Cl at the Σ9 (114)[1$\bar{1}$0] symmetric tilt boundary in face-centred cubic Ir, GB solute coverage = 0.8 atoms nm⁻² by RPBE (remark: the same calculation in r2SCAN missed its lab check; a lower structure may exist) => lowest segregation energy E$_{seg}$,min with respect to the most stable solute site in bulk Ir (negative if bound) -2.00 eV
alpha-Al$_{2}$O$_{3}$, Cr$_{Al}$ center, charge +2, spin 1/2, about C1 symmetry, nucleus: O with 3 Al at 1.88 to 2.02 Å and 1 Cr at 1.96 Å, 1.96 Å from the atom with the most spin by r2SCAN on HSE06 geometries (remark: in a test radical the isotropic part was over 25% off the all-electron value) => ¹⁷O isotropic hyperfine coupling constant -2.85 MHz, uniaxial hyperfine constant b of the oxygen-17 nucleus (A∥ = a + 2b) -4.22 MHz
non-crystalline In-Zn oxide of metal composition In:Zn = 1:2, O atom (bonded to 2 In and 2 Zn; to 3 In and 2 Zn without the defect; 3.07 Å from the defect) at an O vacancy (charge 0; the missing O was bonded to 2 In and 1 Zn; nearest metals In at 1.6 Å, Zn at 1.6 Å, In at 2.1 Å, Zn at 2.9 Å and Zn at 3.2 Å) by DFT-r2SCAN (remark: such values missed their lab check; a learned potential made the glass) => ¹⁷O quadrupolar coupling constant C_Q -1.96 MHz, EFG tensor asymmetry 0.69
CoSi2 (space group Fm-3m), interstitial P, most stable site, P takes a site of Co and pushes that atom out, P next to 1 Co and 8 Si, host Co displaced off the lattice sites, P taken from P2 gas by RPBE on rescaled r2SCAN geometries (remark: not checked against measurements) => solution energy E$_{sol}$ excluding zero-point energy 0.41 eV, heat of solution with the ZPE correction calculated in r2SCAN 0.44 eV
CuCl(110), ligand transfer Cl* + Ga(CH3)3 → CH3* + GaCl(CH3)2, which hands CH3 to a top Cu atom (originally bonded to 3 Cl), cell area 1.60 nm² by transition-state theory on ωB97M-V//r2SCAN+rVV10 (remark: r2SCAN+rVV10 missed its lab check on barriers; a higher saddle may lie on the way; a lower path may exist; other bonds change too; the products lie above the transition state; the whole slab distorted, so it may not be the real surface) => log10 of the rate coefficient in s⁻¹ for crossing the activation barrier from the adsorbed state, 150 °C -3.7, log10 of the rate coefficient in s⁻¹ for crossing the activation barrier from the adsorbed state, 250 °C -0.8, log10 of the rate coefficient in s⁻¹ for crossing the activation barrier from the adsorbed state, 350 °C 1.2
inward diffusion of O at the Si-terminated tetragonal MoSi2(112) surface, the most weakly bound atom of an adsorbed layer of 9.7 O atoms/nm² (8 per cell), with the others left on the surface, from its most stable site on the surface to that up to 2.15 Å deep by RPBE + harmonic transition-state theory on rescaled rev-vdW-DF2 geometries and vibrations (remark: not checked against measurements; the layer reconstructs the surface, and other reconstructions may be lower; metastable, as a structure with another adatom moved lies lower) => log10 of the rate coefficient in 1/s at 200 °C -2.5, log10 of the rate coefficient in 1/s at 300 °C 0.2, log10 of the rate coefficient in 1/s at 400 °C 2.1
wurtzite AlN, Be$_{Al}$-C$_{N}$ associate, charge +1, spin 1/2, about Cs symmetry, nucleus: C with 1 N at 1.53 Å, 1 Be at 1.85 Å and 3 Al at 1.94 to 2.23 Å, part of the defect and with the most spin by DD-PBE0 on HSE06 geometries (remark: this charge is never the stable one) => carbon-13 contact hyperfine coupling 38.3 MHz, dipolar ¹³C hyperfine coupling constant T (A∥ = a$_{iso}$ + 2T) 52.5 MHz, spin density integrated over the atom's Voronoi cell 0.561 electrons
reaction [WO$_{4}$]²⁻ + C$_{4}$H$_{6}$O$_{5}$ ⇌ [WO$_{2}$(C$_{4}$H$_{3}$O$_{5}$)(OH)]²⁻ + H$_{2}$O in aqueous solution, ligand, in any protonation state: L-malate by r2SCAN-D4/SMD//B3LYP-D4 with 12 explicit outer waters (remark: not checked against measurements, and ωB97M-V/SMD's mean absolute error on binding constants is 2.5 log units) => log K value for the reaction at 25 °C 5.5
gas-phase dissociative electron attachment e⁻ + TeCl(NHtBu) → TeCl⁻ + NHtBu by ωB97M-V//ωB97X-D3(BJ) (remark: not checked against measurements) => 0 K thermochemical threshold energy -0.08 eV
amorphous-phase InGaZnO$_{4}$ with a clean, unfunctionalized surface, etch step NF3(g) → F (on 2 Zn) + NF2 (on 1 O) (NF3 breaking its N-F bond), in-plane cell area of 1.16 nm² by RPBE//r2SCAN+rVV10 (remark: not checked against measurements; one patch of a glass that a learned potential made) => reaction barrier measured from the adsorbed initial state 0.22 eV, ΔE$_{TS}$ vs. isolated reactants 0.36 eV, backward activation energy E$_{a}$,b 1.76 eV, overall forward barrier (maximum energy rise between any two states in reaction order) 0.36 eV
Ti(NMe2)4 adsorbed on bare rutile TiO2(110), coverage 0.87 per nm², reacted: split into TiC6H18N3 (on O and Ti) and C2H6N (on Ti), 1 Ti-N bond opened by RPBE-D3//r2SCAN+rVV10 (remark: not checked against measurements; depends on the slab's thickness; other products may be lower) => E$_{ads}$ for reactive adsorption from the gas phase (negative if exothermic) -2.94 eV
trigonal V$_{2}$N (space group P$\bar{3}$1m, trigonal), Ir diffusion by exchange with a vacancy, substituting for V, as a complex with a vacant V site by DFT-r2SCAN (remark: this method missed its lab check) => activation energy for diffusion with a frozen-in vacancy concentration 2.09 eV
a layer of atomic F on the Cu(111) surface, 5.9 F atoms/nm² by RPBE on rescaled rev-vdW-DF2 geometries (remark: the same calculation in rev-vdW-DF2 missed its lab check on pure metals) => average F adsorption energy referenced to gaseous HF less half a H$_{2}$ molecule, negative if exothermic -0.01 eV
4H-SiC (space group P63mc), C on Si's site next to Cl on C's site, 4H polytype, charge +2, spin 1/2, on the hexagonal site of Si and the quasi-cubic site of C, about Cs symmetry, nucleus: Si with 4 C at 1.88 to 1.94 Å, 3.06 Å from the atom with the most spin, mean of 2 alike by PBEsol on HSE06 geometries => spin density integrated over the atom's Voronoi cell 0.021 electrons
non-crystalline In-Zn oxide of metal composition In:Zn = 2:1, In atom (neighbours O at 2.09, 2.12, 2.15, 2.21 and 2.28 Å; nearest metal Zn at 3.25 Å; 2.61 Å from the defect) at interstitial H (charge +1; as a hydroxyl; nearest metals In at 2.6 Å, In at 2.6 Å, In at 2.6 Å, In at 2.7 Å and Zn at 2.8 Å) by HSE06 on r2SCAN geometries (remark: such values missed their lab check, which had only other elements; a learned potential made the glass; includes a lasting rearrangement of the glass) => ¹¹⁵In quadrupolar coupling constant C_Q 153 MHz, EFG tensor asymmetry 0.49
Zr at the Σ13 (431)[$\bar{1}$11] symmetric tilt grain boundary in bcc Mo, one segregated atom for every 1.01 nm² of boundary by DFT-PBEsol (remark: only its sign in r2SCAN was checked against measurements) => effect of solute on work of separation, per solute atom, Rice-Wang (positive = cohesion-enhancing, negative = embrittling), ground-state solute site on either fracture surface -0.22 eV
2H-WSe$_{2}$, Ti$_{W}$ center, total spin moment of 0 μB in the 0 charge state and 1 μB in the -1 charge state by HISS (remark: the spin is unsure; such values missed their lab check) => emission FWHM at 0 K for electron capture in charge state 0 0.07 eV
hydroxylated β-Ga$_{2}$O$_{3}$(010) surface with 5.8 terminal and 5.8 bridging OH groups per nm², surface Ga atom (bonded to 5 O, and to Cl of the adsorbate; 1.8 Å below the adsorbate-free surface's top heavy atom) beside the adsorbed product of the step O-H* + AlCl3 → O-AlCl2* + HCl, at a coverage of 0.73/nm² by PBEsol ΔSCF on r2SCAN+rVV10 geometries (remark: its lab check passed, but had no case like this; the product may have lower forms) => ΔE$_{B}$(Ga 2p3/2) relative to the substrate line 0.07 eV
short-circuited TiN(111)/Hf$_{0.5}$Zr$_{0.5}$O$_{2}$(001)/TiN(111) capacitor with a polar Pca2_1 film and Ti-terminated electrodes, 8 cation planes thick, ordered alloy, rock-salt TiN strained to fit the film, abrupt single-domain model, polarization counted from cubic fluorite, with La in place of all the outermost cations and 1/2 O removed for each outermost cation at its top interface, polarized toward the top interface by r2SCAN+rVV10 (remark: not checked against measurements; sensitive to spin) => D at the film center 54.4 μC/cm2
α-cristobalite SiO$_{2}$(101) slab bearing 4.9 single silanols (≡Si-OH) per square nanometer of surface, band of the bend of OH bonded to Si (the higher in wavenumber of 2 such; 2 modes per cell) at the reacting site after the step O-SiMe3* + Sn(NMe2)4 → O-Sn(NMe2)3* + SiMe3(NMe2) (earlier: SiMe3(NMe2) binds at O-H and loses NMe2 as HNMe2), simulation cell of 1.6 nm² by DFT-PBEsol (remark: such values missed their lab check in r2SCAN+rVV10; the product may have lower forms) => mean harmonic wavenumber weighted by IR intensity 1051 cm-1
Ga3AlP4 (space group P-43m), Fe on Al's site, an ordered alloy, in the growth that favours it most, with chemical potentials relative to the elements of -0.09 eV for Fe and -0.69 eV for Al by r2SCAN with HSE06 band edges (remark: the defect may not keep this charge in a larger cell; an unsure finite-size correction; not checked against measurements) => formation energy E$_{f}$ of the defect with charge -3 for a Fermi level at the top of the valence band 7.61 eV
polar orthorhombic (Pca21) Hf0.5Zr0.5O2 with La on 9.38% of the cation sites and V on 9.38% of the cation sites, stress-free, one quasi-random Hf13Zr13La3V3O64 cell, single domain, axis 1 the long one and 3 along the polarization as counted from fluorite by DFT-r2SCAN (remark: not checked against measurements; the polar phase is strongly distorted; functionals disagree widely) => e$_{33}$ -3.02 C/m²
an intermediate of the gas-phase ligand exchange ReF6 + Al(CH3)2Cl → ReClF5 + Al(CH3)2F, doublet, with both the old and the new bonds by r2SCAN-D4//ωB97X-D3(BJ) (remark: not checked against measurements; strong spin-orbit coupling is left out) => relative enthalpy at 298 K (vs. separated reactants) -31.7 kJ mol⁻¹
hexagonal GeO$_{2}$, V$_{Ge}$ center, total magnetization (μB): 1 for q = -1, 0 for q = -2, metastable minimum for q = -1 by DD-r2SCAN (remark: one charge is never the lowest (negative U); such values missed their lab check) => vertical luminescence energy for conduction-band electron capture, initial defect charge -1 1.06 eV, vertical defect-to-conduction-band transition energy, initial charge -2 5.33 eV, E$_{em}$^vert (h⁺ capture, initial q = -2) 2.50 eV, E$_{opt}$ (vertical), hole photoionization to the valence band from charge -1 6.76 eV